DFT results

SrMgAg [P4/nmm], (100)-oriented surface, film 11.3 angstroms in thickness | DFT (PBEsol) | density of electronic states g(E) within roughly 0.2 eV on either side of the Fermi level 0.627 states/eV per atom
Ba2ThCu2Se5 [C2/m], (010) surface, 4.2 Å film | DFT (r2SCAN) | surface formation energy 0.53 J m⁻²
Ca₈MgZn₅ [Amm2] | GAM (remark: doubtful: it includes the strain energy of another functional's geometry) | ΔH_mix relative to Ca₄Mg₃ (I4/mmm) and Ca₄Zn₃ (I4/mmm) -0.895 meV/atom
In₂Ga₃As₂Sb₃ [Imm2], (100)-oriented surface, film 8.6 angstroms in thickness | DFT (PBEsol) | VBM depth below vacuum 4.55 eV
WMoS₂Se₂ [C2/m], 2D form, 2-layer stack | HSEsol | VBM depth below vacuum 6.28 eV
Ga₃Al₂As₃Sb₂ [Cm], (010)-oriented surface, film 4.1 angstroms in thickness | r2SCAN+rVV10 | VBM depth below vacuum 5.39 eV
Ge₇Si₅ [Pm], neutral vacant Si site (VSi) (site 4 of 5), Ge-rich limit, 24-atom supercell | PET-MAD-S 1.6 (machine-learned potential) | defect formation enthalpy ΔHf 2.80 eV
L21 Co₂MnGa, substitutional Zn on the Co site (ZnCo), on 1 of 16 sublattice sites | TM | density of electronic states g(E) within roughly 0.4 eV on either side of the Fermi level 0.551 states/eV per atom | spin polarisation of the electronic states near the Fermi level 43.65 % | net spin magnetisation per cell 35.05 μ_B | maximum local spin moment 2.812 μ_B
FeCoSb₄ [P2/m], (110)-oriented surface, film 11.2 angstroms in thickness | hybrid DFT (HSE06) (remark: doubtful: it includes the strain energy of another functional's geometry) | surface formation energy 0.72 J m⁻²
Li₅PS [P4/mmm], neutral vacant P site (VP), 56-atom supercell, elemental reference states | MACE-MPA-0 (machine-learned potential) | defect formation enthalpy ΔHf 3.20 eV
TiMo₃Se₄Te₄ [P3m1], neutral Te antisite on the Se site (TeSe) (site 4 of 4), 36-atom supercell, elemental reference states | r2SCAN+rVV10 | defect formation enthalpy ΔHf 0.76 eV
Ni2SeS3, sheet | DFT (r2SCAN) | computed widest band gap in the vicinity of the Fermi level 0.458 eV | computed gap between the highest occupied and lowest unoccupied levels 0.458 eV